Task: estimate the DFT-r2SCAN result for Sr2Ag17 in R-3m.
Answer: formation energy -0.11 eV per atom

Q: What does DFT-PBE give for Eu2CoSi3 in Fmmm?
A: The largest atomic moment is 6.60 μB, the magnetisation is 1.23 T and the size of the spin polarisation at Fermi level is 63 %.

Task: estimate the DFT-r2SCAN result for KTiNi5As2 in P4/mmm.
Answer: volume 15.8 Å³ per atom

Q: What does DFT-r2SCAN give for K3Gd2Cu2Mo4O20 in P1?
A: The volume is 15.6 Å³ per atom.

Task: estimate the r²SCAN+D4 result for sulphur tetrafluoride in Fdd2.
Answer: volume 15.2 Å³ per atom

Q: What does DFT-HSE06 give for Ac4Cu3IrO12 in P-1?
A: The band gap by HSE06 is 1.12 eV.

Q: What does r²SCAN+rVV10 give for NiMn2TiO6 in R3?
A: The largest atomic moment is 3.91 μB, the magnetisation is 0.47 T and the lead of parallel spins over the best other order is -56 meV per magnetic atom.

As measured, K2NaGaAs2 (Ibam) has a density of 3.25 g/cm³ (X-ray density).
Task: estimate the DFT-r2SCAN result for K2NaGaAs2 in Ibam.
Answer: density 3.25 g/cm³ and cohesive energy 2.54 eV/atom

Q: What does r²SCAN+U give for Ca2YMo3O8 in R-3m?
A: The volume is 14.1 Å³ per atom.

Q: What does DFT-r2SCAN give for GdNi2B2 in C2/c?
A: The density is 8.07 g/cm³, the energy above competing phases is -34 meV/atom, the cohesive energy is 5.69 eV/atom and the states at Fermi level is 0.43 per eV per atom.

Q: What does r²SCAN+U give for LiFeAlF6 in C2 (remark: the magnetic order is undecided)?
A: The largest atomic moment is 3.53 μB, the magnetisation is 0.00 T and the lead of parallel spins over the best other order is 0.0 meV per magnetic atom.

Task: estimate the DFT-r2SCAN result for TlFe2Se2 in I4/mmm.
Answer: density 7.26 g/cm³, energy above competing phases 77 meV/atom, cohesive energy 3.61 eV/atom and states at Fermi level 0.58 per eV per atom

Q: What does r²SCAN+rVV10 give for Rb2CuAuBr6 in I4/mmm?
A: The volume is 30.1 Å³ per atom.

Task: estimate the DFT-r2SCAN result for Mg3Nb4O13 in P-1 (ISPIN = 1).
Answer: volume 13.4 Å³ per atom

Q: What does r²SCAN+D4 give for Hg3Al2Cl8 in P-1?
A: The formation energy is -1.36 eV per atom.

Q: What does DFT-r2SCAN give for MoIrSi in Pnma (no spin)?
A: The shear modulus is 102 GPa and the Young's modulus is 272 GPa.